Computed values

Within DD-PBE0 on HSE06 geometries, W at the Si position (WSi) in 3C-carborundum (3C polytype, charge 0, spin 1, about Td symmetry, nucleus: Si with 4 C at 1.88 to 1.89 Å, 6.18 Å from the atom with the most spin, mean of 12 alike) (remark: the isotropic part lacks core polarization) is found to have a Si-29 contact hyperfine constant of -1.35 MHz and an anisotropic ²⁹Si hyperfine constant b (A∥ = a + 2b) of -0.09 MHz.